Calculated properties

LaSc₃InN₅ (P-3) was studied in r2SCAN, where its net magnetic moment equals 0.00 μB/atom.
Within r2SCAN, Zr₅C₃ (P2₁/m) is found to have a net magnetic moment of 0.00 μB/atom.
Within r2SCAN, Sc2WO5 (C2/m) is found to have a net magnetic moment of 0.00 μB/atom.
Within r2SCAN, V₄MnFe₂ (P4/mmm) is found to have a net magnetic moment of 0.00 μB/atom.
Cu₂MoO₃ (P-1) was studied in r2SCAN, where its net magnetic moment equals 0.00 μB/atom.
Fe₅AsN₄ (P-3m1) was studied in r2SCAN+rVV10, where its net magnetic moment equals 0.00 μB/atom.
Ta₃Ir₃Bi₂ (P-1) was studied in r2SCAN+rVV10, where its net magnetic moment equals 0.00 μB/atom.
Within r2SCAN+rVV10, Mn₃RuSb₄ (P-3m1) is found to have a net magnetic moment of 0.00 μB/atom.